[DFT (PBEsol)] Ga6P5As (space group C2): reciprocal of the direction-averaged inverse hole effective mass = 0.173 m0